## Rb4 S4 Sn1 in P-43m, No. 215, on the lattice of Cs4SnS4
PET-MAD-S 1.6 (machine-learned potential) results
bulk elastic modulus: 6 GPa

## wurtzite AlSb
GW (G₀W₀@PBE) results
calculated direct band gap: 1.627 eV
measured: AlSb (zincblende, F-43m): smallest direct gap = 2.22 eV (298 K, electroreflectance)